Simulation summary

## NbWS3Se in No. 8
PBE+D3(BJ) results
atomic volume: 18.7 Å3/atom

## NiGa2S4 in P-3m1
PBE+D3(BJ) results
remark: not the ground state
atomic volume: 19.4 Å3/atom